r2SCAN+rVV10 run on BeCl2 (P42/nmc, No. 137) finished: shear modulus = 18 GPa, Young's modulus = 44 GPa
r2SCAN run on FeW3B3 (Cmcm, No. 63) finished: shear modulus = 202 GPa, Young's modulus = 505 GPa
r2SCAN run on AlTaCo2 (Fm-3m, No. 225) finished: shear modulus = 121 GPa, Young's modulus = 305 GPa
r2SCAN run on stannite ZnCu2GeS4 (I-42m, No. 121) finished: shear modulus = 37 GPa, Young's modulus = 97 GPa
r2SCAN run on Zr2SrN3 (P-3m1, No. 164) finished: shear modulus = 134 GPa, Young's modulus = 325 GPa
r2SCAN+rVV10 run on ordered CaSn0.5Ge0.5Te2 (Cmmm, No. 65) finished: shear modulus = 28 GPa, Young's modulus = 71 GPa
r2SCAN run on layered RhLiO2 finished: shear modulus = 57 GPa, Young's modulus = 151 GPa
r2SCAN run on AlNbO3 (Pmn21) finished: shear modulus = 77 GPa, Young's modulus = 199 GPa